When tetragonal Mg4Cd2In2Te (#139) is calculated with GGA-PBE, the net magnetic moment μ is 0.00 μ_B/atom.

We ran r²SCAN on cubic Ba2CaSeO6 (#225) and found that its density is 5.89 g cm⁻³, its energy above the convex hull of competing phases is -58 meV per atom and its E_coh per atom is 4.95 eV per atom.

We ran r²SCAN on trigonal BaSbAsO6 (#149) and found that its net magnetic moment μ is 0.00 μ_B/atom.

We ran r²SCAN on Pm3AgSnS7 (P63) and found that its electronic dielectric constant is 7.11, its lowest optical phonon frequency at Γ is 34 cm-1, its highest Γ-point phonon frequency including LO–TO splitting is 402 cm-1 and its average polar-mode frequency ⟨ω⟩ is 130 cm-1.

We ran HSE06, of the electrons alone, at long wavelengths on β-Zn2P2O7 and found that its optical anisotropy Δn is 0.026 and its index of refraction is 1.709.

We ran r²SCAN+rVV10 on tetragonal RbBa2BiO (#123) and found that its density is 6.05 g cm⁻³, its energy above the convex hull of competing phases is 40 meV per atom and its E_coh per atom is 3.79 eV per atom.

When rhombohedral CaGeO3 (#167) is calculated with r²SCAN, the energy above the convex hull of competing phases is 74 meV per atom.

When cubic CsSnCl3 (#221) is calculated with r²SCAN, of the electrons alone, at long wavelengths, the optical anisotropy Δn is 0.000 and the index of refraction is 2.278.